With DFT (PBEsol), we obtain for NaMg2AlSe2S2 (Fmm2) a density of 2.757 g/cm³, a mean distance to the nearest neighbour of 2.402 Å, a lattice constant a of 8.635 Å, a lattice constant b of 8.797 Å, a lattice constant c of 10.17 Å and a mean distance from S to its 4 nearest neighbours of 2.485 Å.
Calculations on a neutral Sr vacancy (13-fold site) in Sr6AgIn (C2/m) (32-atom cell, from the pure elements) with MS0 (remark: doubtful: it includes the strain energy of another functional's geometry) yield a formation energy of 1.6 eV.